DFT-r2SCAN gives BaZrO3 (barium zirconium oxide) (space group I4/mcm, No. 140) a ρ of 6.174 g/cm³, a lattice parameter a of 5.946 angstrom, a cell parameter along the c axis of 8.416 angstrom and a mean radius of the first coordination shell around the barium site of 2.949 angstrom. Experimentally, BaZrO3 (cubic, Pm-3m) has a density of 6.26 g/cm³ (theoretical (X-ray) density). DFT-r2SCAN gives In6P3AsSb2 (space group P3m1, No. 156) a ρ of 5.212 g/cm³, a nearest-neighbor distance averaged over all atoms of 2.618 angstrom, a lattice parameter a of 4.349 angstrom, a cell parameter along the c axis of 21.41 angstrom and a mean In-site bond distance (CN = 4) of 2.670 angstrom. DFT-r2SCAN predicts that Ti6In2O (space group Fm-3m, No. 225) has a ρ of 6.102 g/cm³, a nearest-neighbor distance averaged over all atoms of 2.343 angstrom, a lattice parameter a of 8.340 angstrom and a minimum distance from In to any other atom of 2.950 angstrom. DFT-r2SCAN gives YMnC (space group P42/mmc, No. 131) (remark: not the ground state) a ρ of 5.212 g/cm³, a nearest-neighbor distance averaged over all atoms of 2.122 angstrom, a lattice parameter a of 3.803 angstrom, a cell parameter along the c axis of 6.865 angstrom and a mean Mn-site bond distance (CN = 2) of 1.902 angstrom. r2SCAN+D3(BJ) predicts that Nb3VS10 (space group Pm, No. 6) has a ρ of 3.449 g/cm³, a nearest-neighbor distance averaged over all atoms of 2.240 angstrom, a lattice parameter a of 7.805 angstrom, a b lattice parameter of 4.650 angstrom, a cell parameter along the c axis of 8.630 angstrom and a β (conventional cell) of 91.40 deg. DFT-PBEsol gives TaFeSb (space group P63mc, No. 186) a ρ of 12.02 g/cm³, a nearest-neighbor distance averaged over all atoms of 2.507 angstrom, a lattice parameter a of 4.197 angstrom, a cell parameter along the c axis of 6.494 angstrom and a mean Ta-site bond distance (CN = 14) of 2.998 angstrom. DFT-r2SCAN predicts that Co2Si (dicobalt silicide) (space group Fm-3m, No. 225) has a ρ of 6.784 g/cm³, a nearest-neighbor distance averaged over all atoms of 2.264 angstrom, a lattice parameter a of 5.228 angstrom and a mean Co-site bond distance (CN = 10) of 2.474 angstrom. In experiments on Co2Si (C37, Pnma), the density is 7.28 g/cm³. r2SCAN+D3(BJ) predicts that C4H10N12O8 (space group C2/c, No. 15) (at 6 GPa) has a ρ of 2.167 g/cm³, a nearest-neighbor distance averaged over all atoms of 1.169 angstrom, a shortest O–X distance (X in the first shell) of 0.975 angstrom, a maximum distance from O to its first-shell neighbors of 1.455 angstrom and a ΔV/V0 of -18.75 %. DFT-r2SCAN gives AlGaB4 (space group Fddd) a ρ of 4.340 g/cm³, a nearest-neighbor distance averaged over all atoms of 1.963 angstrom, a lattice parameter a of 6.062 angstrom, a b lattice parameter of 10.50 angstrom and a cell parameter along the c axis of 13.47 angstrom. DFT-PBEsol predicts that Co2Ir3Al4 (space group Pmmm, No. 47) has a ρ of 9.147 g/cm³, a nearest-neighbor distance averaged over all atoms of 2.485 angstrom, a lattice parameter a of 4.192 angstrom, a b lattice parameter of 4.204 angstrom, a cell parameter along the c axis of 8.266 angstrom and a mean Ir-site bond distance (CN = 10) of 2.560 angstrom. DFT-PBEsol predicts that GdNbSe4 (space group C2/c, No. 15) has a ρ of 6.490 g/cm³, a nearest-neighbor distance averaged over all atoms of 2.577 angstrom, a lattice parameter a of 7.960 angstrom, a b lattice parameter of 14.02 angstrom, a cell parameter along the c axis of 6.360 angstrom and a β (conventional cell) of 125.3 deg. DFT-r2SCAN gives Sr2AuSn (space group Amm2, No. 38) a ρ of 6.213 g/cm³, a nearest-neighbor distance averaged over all atoms of 3.054 angstrom, a lattice parameter a of 4.773 angstrom, a b lattice parameter of 4.861 angstrom, a cell parameter along the c axis of 11.31 angstrom and a mean Sn-site bond distance (CN = 2) of 2.788 angstrom. DFT-r2SCAN gives MnZn2Al6 (space group P-62c, No. 190) a ρ of 4.269 g/cm³, a nearest-neighbor distance averaged over all atoms of 2.654 angstrom, a lattice parameter a of 7.431 angstrom, a cell parameter along the c axis of 5.655 angstrom and a mean Zn-site bond distance (CN = 9) of 2.688 angstrom. DFT-PBEsol predicts that BaCoRhP2 (space group I-4m2, No. 119) has a ρ of 6.613 g/cm³, a nearest-neighbor distance averaged over all atoms of 2.475 angstrom, a lattice parameter a of 3.800 angstrom, a cell parameter along the c axis of 12.56 angstrom and a mean Co-site bond distance (CN = 4) of 2.272 angstrom. r2SCAN+D3(BJ) gives Ti2W2SSe7 (space group P3m1) a ρ of 6.947 g/cm³, a nearest-neighbor distance averaged over all atoms of 2.522 angstrom, a lattice parameter a of 3.362 angstrom, a cell parameter along the c axis of 25.60 angstrom and a mean W-site bond distance (CN = 6) of 2.520 angstrom. DFT-r2SCAN gives NbWB2 (space group Amm2, No. 38) a ρ of 11.43 g/cm³, a nearest-neighbor distance averaged over all atoms of 2.115 angstrom, a lattice parameter a of 3.124 angstrom, a b lattice parameter of 3.230 angstrom, a cell parameter along the c axis of 8.589 angstrom and a mean Nb-site bond distance (CN = 7) of 2.401 angstrom. DFT-r2SCAN predicts that Na2AgAuSe2 (space group P-6m2, No. 187) has a ρ of 6.204 g/cm³, a nearest-neighbor distance averaged over all atoms of 2.795 angstrom, a lattice parameter a of 4.453 angstrom, a cell parameter along the c axis of 7.930 angstrom and a mean Se-site bond distance (CN = 3) of 2.571 angstrom. r2SCAN+D3(BJ) predicts that Ga6Se5S (space group P3m1) has a ρ of 4.886 g/cm³, a nearest-neighbor distance averaged over all atoms of 2.428 angstrom, a lattice parameter a of 3.726 angstrom, a cell parameter along the c axis of 23.89 angstrom and a mean Ga-site bond distance (CN = 4) of 2.434 angstrom. DFT-r2SCAN predicts that CoVO4 (space group P2/c, No. 13) has a ρ of 5.351 g/cm³, a nearest-neighbor distance averaged over all atoms of 1.830 angstrom, a lattice parameter a of 4.259 angstrom, a b lattice parameter of 5.347 angstrom, a cell parameter along the c axis of 4.739 angstrom and a β (conventional cell) of 90.34 deg. DFT-r2SCAN gives La2Si2O7 (lanthanum pyrosilicate) (space group C2/m, No. 12) a ρ of 4.588 g/cm³, a nearest-neighbor distance averaged over all atoms of 1.772 angstrom, a lattice parameter a of 7.262 angstrom, a b lattice parameter of 9.484 angstrom, a cell parameter along the c axis of 4.772 angstrom and a β (conventional cell) of 100.8 deg. When La2Si2O7 (monoclinic, P21/c) is measured, the density is 4.85 g/cm³. DFT-r2SCAN predicts that Y3Ga3Zn2N2 (space group R-3m, No. 166) has a ρ of 5.489 g/cm³, a nearest-neighbor distance averaged over all atoms of 2.183 angstrom, a lattice parameter a of 7.024 angstrom, a cell parameter along the c axis of 26.96 angstrom and a mean Ga-site bond distance (CN = 2) of 2.403 angstrom. DFT-r2SCAN gives ordered AgSn0.5Ge0.5SiP3 (space group P1, No. 1) (P1 order with 50% unlike pairs) a ρ of 4.278 g/cm³, a nearest-neighbor distance averaged over all atoms of 2.308 angstrom, a lattice parameter a of 6.833 angstrom, a b lattice parameter of 8.630 angstrom and a cell parameter along the c axis of 8.658 angstrom. DFT-r2SCAN predicts that ordered Zr0.375Hf0.625Si (space group Pm, No. 6) has a ρ of 8.407 g/cm³, a nearest-neighbor distance averaged over all atoms of 2.584 angstrom, a lattice parameter a of 6.915 angstrom, a b lattice parameter of 3.780 angstrom, a cell parameter along the c axis of 10.51 angstrom and a β (conventional cell) of 90.05 deg. DFT-PBEsol predicts that ordered RbK0.25Na0.25Li0.5Te (space group I-42m, No. 121) has a ρ of 3.567 g/cm³, a nearest-neighbor distance averaged over all atoms of 3.259 angstrom, a lattice parameter a of 7.238 angstrom, a cell parameter along the c axis of 16.49 angstrom and a mean K-site bond distance (CN = 4) of 3.198 angstrom.